Si, Fe_{Si}, charge +1, spin 3/2, about Cs symmetry, nucleus: Si with 4 Si at 2.36 to 2.38 Å, 3.8 Å from the atom with the most spin, mean of 2 alike / r²SCAN on HSE06 geometries (remark: not fully relaxed; another electronic state than HSE06's; may be spin-contaminated; sensitive to the k-mesh; the isotropic part lacks core polarization) / isotropic ²⁹Si hyperfine coupling a -4.24 MHz / axial ²⁹Si hyperfine coupling b (A∥ = a + 2b) -0.48 MHz
4H-SiC, Ni_{i}, 4H polytype, charge +1, spin 1/2, about Cs symmetry, nucleus: Si with 4 C at 1.85 to 2.06 Å and 1 Ni at 2.22 Å, 2.22 Å from the atom with the most spin, mean of 2 alike / DD-PBE0 on HSE06 geometries (remark: the isotropic part lacks core polarization) / isotropic ²⁹Si hyperfine coupling a 13.9 MHz / axial ²⁹Si hyperfine coupling b (A∥ = a + 2b) -1.48 MHz
β-Si3N4 in P63/m, Sn on Si's site, charge -1, spin 1/2, about Cs symmetry, nucleus: Si with 4 N at 1.69 to 1.77 Å, 3.0 Å from the atom with the most spin, mean of 2 alike / PBEsol on HSE06 geometries (remark: this charge is never the stable one; the isotropic part lacks core polarization) / isotropic ²⁹Si hyperfine coupling a -3.59 MHz / axial ²⁹Si hyperfine coupling b (A∥ = a + 2b) -1.09 MHz
alpha-quartz SiO2 in #154, nearest-neighbor B_{Si}–C_{O} pair, charge 0, spin 1/2, about C1 symmetry, nucleus: Si with 3 O at 1.62 to 1.63 Å and 1 C at 1.85 Å, 1.85 Å from the atom with the most spin / r²SCAN on HSE06 geometries (remark: the isotropic part lacks core polarization) / isotropic ²⁹Si hyperfine coupling a 58.8 MHz / axial ²⁹Si hyperfine coupling b (A∥ = a + 2b) -3.40 MHz